Simulation summary

InTe (C2/m)
functional: PET-OMAD-S+D3(BJ) (machine-learned potential)
remark: doubtful: it relaxed to a cell whose proportions differ from the given one's by over 8%
Hill shear modulus: 22.72 GPa
VRH Young's modulus: 59.65 GPa
ν_VRH: 0.313